Task: estimate the DFT-r2SCAN result for La2Y3Ru2 in #12.
Answer: Drude plasma frequency 2.33 eV, RMS Fermi velocity 2.82 ×10⁵ m/s, bulk resistivity × electron mean free path 27.5 ×10⁻¹⁶ Ω m², ωp,min 1.79 eV, maximum Drude plasma frequency 2.69 eV and resistivity × MFP along the best axis 21.4 ×10⁻¹⁶ Ω m²